First-principles data

[PBEsol on HSE06 geometries] monoclinic hafnia, La_{Hf} center, charge +1, spin 1, about C1 symmetry, nucleus: La with 7 O at 2.31 to 2.42 Å, part of the defect, 2.34 Å from the atom with the most spin (remark: a lower, rearranged state exists; the isotropic part lacks core polarization): isotropic ¹³⁹La hyperfine coupling a = 68.5 MHz, axial ¹³⁹La hyperfine coupling b (A∥ = a + 2b) = -20.6 MHz
[r²SCAN-D4//ωB97X-D3(BJ)] the gas-phase dissociative ionization e⁻ + PhPO3H2 → Ph + PO(OH)2⁺ + 2 e⁻, parent molecule: phenylphosphonic acid (remark: not checked against measurements): thermochemical threshold energy at 0 K = 12.16 eV
[RPBE-D3//r²SCAN+rVV10] BuSH adsorbed on amorphous SiO2 with 4.1 F per nm², molecular adsorption, coverage 0.69 nm⁻² (remark: not checked against measurements; one small patch, and a learned potential made the glass; the surface is metastable, as it has a lower form): adsorption energy (negative if bound) = -0.57 eV
[HSE06 on r²SCAN+rVV10 geometries] substrate-free ZrO2 film 6 cation layers thick, cut parallel to the (100) plane of the antipolar Pbca crystal, Miller indices referred to a 10.1 × 5.3 × 5.1 Å cell, 1 NH3 adsorbed per 27 Å² surface cell on each side (remark: not checked against measurements): surface energy (mean of both faces, relative to the crystal and free NH3 at 0 K) = 0.98 J/m2, energy relative to the bulk monoclinic (P21/c) phase and free NH3 at 0 K = 328.2 meV per cation, energy of the crystal that it was cut from relative to the bulk monoclinic (P21/c) phase = 55.1 meV per cation, energy change from the bare film (per NH3 taken up, negative if favorable) = -1.288 eV